rev-vdW-DF2//r²SCAN+rVV10 predicts that the reaction [C6H5N]H* + HfCl4 → [C6H5N]HfCl3* + HCl at a full inhibitor layer of aniline (bound by aniline → C6H6N* + ½ H2; 2.7 per nm²), less one molecule per cell, on bare W(110) (1.48 nm² cell) (remark: not checked against measurements; from a constrained structure, not a true saddle) has a transition-state energy (relative to the separated reactants) of -1.19 eV and an activation barrier (from the adsorbed state) of 1.12 eV. transition-state theory on ωB97M-V//r²SCAN+rVV10 predicts that the reaction O-H* + HfCp(NMe2)3 → O-Hf(C5H5)(NMe2)2* + HNMe2 (HfCp(NMe2)3 = (cyclopentadienyl)tris(dimethylamido)hafnium) on α-cristobalite SiO2(101) slab terminated by single silanols at a coverage of 4.9 nm⁻² (1.63 nm² slab cell, gas phase at 10 Pa) (remark: not checked against measurements) has a log10 of the rate constant of desorption of the gaseous product in s⁻¹ (250 °C) of 13.0. optB88-vdW//r²SCAN+rVV10 predicts that the reaction [C6H6N]* + Al(iBu)3 → iBu* + [C6H6N]Al(iBu)2* (Al(iBu)3 = triisobutylaluminium) at a full inhibitor layer of aniline (bound by aniline → C6H6N* + ½ H2; 1.9 per nm²) on bare Ru(0001) (1.57 nm² cell) (remark: not checked against measurements; a higher saddle may lie on the way; an unconfirmed saddle) has a transition-state energy (relative to the separated reactants) of -1.33 eV and an activation barrier (from the adsorbed state) of 0.66 eV. rev-vdW-DF2//r²SCAN+rVV10 gives MoCl5 adsorbed on a full inhibitor layer of 1,2-ethanedithiol (bound by ethanedithiol → C2H5S2* + ½ H2; 3.4 per nm²) on clean TiN(100) (supercell area of 1.78 nm²) (remark: not checked against measurements; it binds more strongly between the inhibitors; its electronic state is in doubt; the adsorbed precursor is ionized, so this holds only at about one per cell; the reference layer relaxed to a lower form) a molecular adsorption energy (negative if bound) of -1.49 eV. rev-vdW-DF2//r²SCAN+rVV10 predicts that the reaction HfCp(NMe2)3 → C11H22HfN3* + H* (by C-H scission; HfCp(NMe2)3 = (cyclopentadienyl)tris(dimethylamido)hafnium) at a full inhibitor layer of butanoic acid (bound by nPrCOOH → C4H7O2* + ½ H2; 6.1 per nm²), less one molecule per cell, on bare Cu(111) surface (supercell area of 1.48 nm²) (remark: not checked against measurements; a product has no bond to the surface, and might desorb; the inhibitors move aside, over an unknown barrier) has a reaction energy (from the separated reactants to the adsorbed products) of 1.03 eV. transition-state theory on optB88-vdW//r²SCAN+rVV10 gives the reaction Ge2H6 → GeH3* + GeH3* on amorphous HfO2 with 6.7 OH per nm² (1.19 nm² cell, gas at 10 Pa) (remark: r2SCAN+rVV10 missed its lab check on sticking probabilities; a lower path may exist; one patch of a glass that a learned potential made; the product can fall back, so it assumes a further step that takes 1 s; with estimated vibrations) a log10 of the net rate per site in s⁻¹, ignoring competing reactions (150 °C) of -13.2, a log10 of the net rate per site in s⁻¹, ignoring competing reactions (250 °C) of -13.2, a log10 of the net rate per site in s⁻¹, ignoring competing reactions (350 °C) of -13.2 and a log10 of the net rate per site in s⁻¹, ignoring competing reactions (450 °C) of -13.2.